Formula; Symmetry; Theory; Result
Gd2PoS2; P-3m1; r2SCAN+rVV10; "effective hole mass parallel to the ab plane 0.75 m_0; hole effective mass along c 1.3 m_0"
LaYO2I2; No. 99; r2SCAN+rVV10; "effective hole mass parallel to the ab plane 0.64 m_0; hole effective mass along c 3.6 m_0"
ZnNiMnO(PO4)2; No. 62; r2SCAN+U; effective hole mass parallel to b 2.8 m_0
NiAs-type MgTe; P63/mmc; r2SCAN+rVV10; "effective hole mass parallel to the ab plane 1.7 m_0; hole effective mass along c 0.23 m_0"